Computed values

ZrCoSi [Pnma] by r2SCAN+rVV10 -> mean atomic volume 14.5 Å3/atom
SrAu3Sn2 [C2/m] by r2SCAN -> mean atomic volume 23.2 Å3/atom
Cu3BiTe4 [Fmm2] by PBEsol -> mean atomic volume 27.9 Å3/atom
MnAuZn2 [I-4m2] by PBEsol -> mean atomic volume 14.4 Å3/atom
FrRbO4 [C2/m] by r2SCAN -> mean atomic volume 21.5 Å3/atom
TaTiPtAl3 [P63mc] by PET-OMat-S (machine-learned potential) -> mean atomic volume 15.7 Å3/atom
Hf2Mo3Si4 [P21/c] by PBEsol -> mean atomic volume 15.2 Å3/atom
PtNb2Te6 [C2/m] by vdW-DF-C09 -> mean atomic volume 26.7 Å3/atom